Simulation summary

Sr$_4$(CN$_2$)N$_2$ [Pnma, orthorhombic]
functional: hybrid DFT (HSE06)
ΔE$_f$: -0.7 eV/atom

Re$_3$Fe [P6$_3$/mmc, hexagonal]
functional: DFT (r2SCAN)
ΔE$_f$: 0.1 eV/atom

CaCu$_3$Ga$_2$ [Cmmm, orthorhombic]
functional: DFT (r2SCAN)
ΔE$_f$: -0.3 eV/atom

ordered Cd$_{0.25}$Zn$_{0.75}$S [I-42m, tetragonal]
functional: DFT (r2SCAN)
ΔE$_f$: -0.9 eV/atom

Dy$_4$P$_3$ [R-3m, rhombohedral]
functional: DFT (r2SCAN)
ΔE$_f$: -1.6 eV/atom

Ti$_3$Zn$_2$Al$_2$ [I4/mmm, tetragonal]
functional: DFT (r2SCAN)
ΔE$_f$: -0.4 eV/atom

Mg$_2$In$_2$Te$_5$ [P-3m1, trigonal]
functional: r2SCAN+rVV10
ΔE$_f$: -0.7 eV/atom

cesium tetraperoxotungstate (Cs$_2$W(O$_2$)$_4$) [P2$_1$/c, monoclinic]
functional: r2SCANh
ΔE$_f$: -1.2 eV/atom

V2InC [P63/mmc]
functional: DFT (r2SCAN)
ΔE$_f$: -0.4 eV/atom

ordered Bi$_2$Se$_{2.5}$S$_{0.5}$ [C2/m, monoclinic]
functional: r2SCAN+rVV10
ΔE$_f$: -0.4 eV/atom

CaTi$_2$SnO$_6$ [Pmc2$_1$, orthorhombic]
functional: hybrid DFT (HSE06)
ΔE$_f$: -2.8 eV/atom

RbCuO [I4/mmm, tetragonal]
functional: r2SCAN+rVV10
ΔE$_f$: -1.1 eV/atom

PrZnSn [P6$_3$/mmc, hexagonal]
functional: DFT (r2SCAN)
ΔE$_f$: -0.7 eV/atom

yttrium oxyorthogermanate (Y$_2$GeO$_5$) [C2/c, monoclinic]
functional: r2SCAN+rVV10
ΔE$_f$: -3.2 eV/atom

Fe$_6$Ga$_2$B [P-62m, hexagonal]
functional: DFT (r2SCAN)
ΔE$_f$: -0.1 eV/atom

Sr$_3$Pd$_2$Zn$_2$P$_4$ [P-3m1, trigonal]
functional: DFT (r2SCAN)
ΔE$_f$: -1.0 eV/atom